N at a substitutional site complexed with Zn at a substitutional site in silicon (charge 0, spin 1/2, about Cs symmetry, nucleus: Si with 4 Si at 2.36 to 2.37 Å, 3.85 Å from the atom with the most spin, mean of 2 alike) was studied in HSE, where its net spin within the atom's Voronoi cell equals 0.017 electrons, its N_s↑ − N_s↓ in the atom's PAW sphere equals 0.001 electrons and its p contribution to the site's PAW-sphere spin magnetisation equals 0.008 electrons.
Within ωB97X-D3(BJ), gaseous Mo(NtBu)(OH)2⁻ (doublet, anion of: (tert-butylimido)dihydroxomolybdenum) is found to have a q_Hirshfeld(Mo) of 0.23 e, a Hirshfeld charge of the tert-butylimido group of -0.51 e, a Hirshfeld q(OH) per ligand of -0.36 e, a Hirshfeld spin population on the Mo atom of 0.96, a Hirshfeld spin population on the NtBu ligand of -0.05 and a spin population on each coordinated hydroxide from Hirshfeld analysis of 0.04.
Within ωB97M-V//ωB97X-D3(BJ), the gas-phase ion-pair formation e⁻ + HfCp2Cl2 → HfCp2Cl⁺ + Cl⁻ + e⁻ (remark: not checked against measurements) is found to have a 0 K thermochemical limit for the reaction of 6.96 eV.
Within HSE, wurtzite GaN with 16.7% Zn and 16.7% Ge on the cation sublattice (σ = 0, single SQS configuration, Ga32Zn8Ge8N48) (remark: the same calculation in r2SCAN+rVV10 missed its lab check) is found to have a high-frequency dielectric constant perpendicular to the c axis of 5.21 and an ε_zz^∞ (z ∥ c) of 5.36.